DFT results

- Al3MnZr3Si2 (P-62m), neutral Zr-site vacancy, relative to the pure elements, supercell of 27 atoms: DFT (PBEsol) defect formation energy 3.2 eV
- NbZnGa (P4/nmm): r2SCAN+SOC formation energy per atom -0.3 eV/atom
- Hf2TiNi4Si4 (Immm), Co substituting for Ni, 1 in 12: TM DOS within ~0.4 eV of EF 0.433 states/eV per atom
- RbKPb2As2 (P3m1), neutral Li interstitial, 24-atom cell: AM05 calculated largest gap near EF 0.406 eV, calculated occupied-unoccupied gap 0.000 eV
- CuPt2(0001) surface (P63/mmc), t_film = 6.6 Å: DFT (PBEsol) γ_surf 1.3 J/m^2
- GaNi2Sc (Fm-3m), Hf incorporated on the Sc sublattice, 1/8 substitution: r2SCAN meta-GGA DOS within ~0.4 eV of EF 0.625 states/eV per atom
- MoSSe (R3m), free-standing 2D crystal, 4 layers thick: r2SCAN+D3(BJ)+SOC calculated minimum direct band gap 1.406 eV
- MgAgAs-type PtTiGe: DFT-LDA calculated electronic band gap 0.9 eV
- B6C (R-3m), As incorporated on the C sublattice, 1/8 substitution: r2SCAN+D3(BJ)-ATM substitutional energy 0.2 eV
- Pt2BaAs2 (I4/mmm): DFT (PBEsol) DOS within ~0.4 eV of EF 0.477 states/eV per atom
- MnRuCoGa (F-43m), Sn substituting for Ga, 1 in 8: PET-OMat-S (machine-learned potential) substitutional energy 0.7 eV
- chalcopyrite SnZnAs2 (I-42d), Ni incorporated on the Zn sublattice, 1/8 substitution: DFT-LDA (remark: doubtful: it includes the strain energy of another functional's geometry) substitutional energy 1.0 eV